Computed values

DFT-r2SCAN gives Rb2Sr2IrO6 [C2/m] a conduction-band density-of-states effective mass of 11 m0, a NC (300 K) of 9.2e+20 cm⁻³, a splitting between the lowest CB and the next like-spin CB of 0.01 eV, a hole mass of 7.7 m0, a mdh* of 14 m0 and an effective DOS Nv (T = 300 K) of 1.3e+21 cm⁻³.